DFT results

Q: What does r2SCAN give for 193Ir Mössbauer spectroscopy of IrZr10Sb5 (space group I422)?
A: The iridium isomer shift referenced to metallic iridium is 1.39 mm/s.

Q: What does r2SCAN give for the 193Ir Mössbauer spectrum of NbWIr2 (space group Pmmm)?
A: The iridium isomer shift referenced to metallic iridium is 0.92 mm/s.

Q: What does r2SCAN give for 193Ir Mössbauer spectroscopy of AlIrRhHf (space group F-43m)?
A: The iridium isomer shift referenced to metallic iridium is 0.68 mm/s and the Mössbauer quadrupole splitting of iridium is 0.00 mm/s.

Task: estimate the r2SCAN result for 193Ir Mössbauer spectroscopy of AlIr2La2 (space group C2/c).
Answer: iridium isomer shift referenced to metallic iridium 1.61 mm/s

Q: What does r2SCAN give for 193Ir Mössbauer spectroscopy of SnIrBa (space group C2/m)?
A: The iridium isomer shift referenced to metallic iridium is 0.33 mm/s.

Q: What does r2SCAN give for 193Ir Mössbauer spectroscopy of IrNiYLa (space group Amm2)?
A: The iridium isomer shift referenced to metallic iridium is 2.36 mm/s.

Q: What does r2SCAN give for 193Ir Mössbauer spectroscopy of Sn3IrNb12 (space group Pmmm)?
A: The iridium isomer shift referenced to metallic iridium is 1.57 mm/s.

Q: What does r2SCAN give for 193Ir Mössbauer spectroscopy of AlIrRhFe (space group F-43m)?
A: The iridium isomer shift referenced to metallic iridium is -0.07 mm/s and the Mössbauer quadrupole splitting of iridium is 0.00 mm/s.

Task: estimate the r2SCAN result for the 193Ir Mössbauer spectrum of HfTaMoIr (space group F-43m).
Answer: iridium isomer shift referenced to metallic iridium 1.21 mm/s and Mössbauer quadrupole splitting of iridium 0.00 mm/s

Q: What does r2SCAN give for 193Ir Mössbauer spectroscopy of Zn5IrNi6 (space group Immm)?
A: The iridium isomer shift referenced to metallic iridium is 0.49 mm/s.

Task: estimate the r2SCAN result for 193Ir Mössbauer spectroscopy of Al3Ir2Co (space group P4/mmm).
Answer: iridium isomer shift referenced to metallic iridium -0.35 mm/s

Task: estimate the r2SCAN result for 193Ir Mössbauer spectroscopy of GaIr2LaSi (space group I4mm).
Answer: iridium isomer shift referenced to metallic iridium -0.15 mm/s

Task: estimate the r2SCAN result for 193Ir Mössbauer spectroscopy of IrFe4 (space group I4/m).
Answer: iridium isomer shift referenced to metallic iridium 0.61 mm/s

Task: estimate the r2SCAN result for 193Ir Mössbauer spectroscopy of IrRu5 (space group P-62m).
Answer: iridium isomer shift referenced to metallic iridium 1.10 mm/s

Q: What does r2SCAN give for the 193Ir Mössbauer spectrum of SrIrZnSn (space group R3m)?
A: The iridium isomer shift referenced to metallic iridium is 0.29 mm/s.

Task: estimate the r2SCAN result for the 193Ir Mössbauer spectrum of Ca2RhIrSi2 (space group Ibam).
Answer: iridium isomer shift referenced to metallic iridium 0.18 mm/s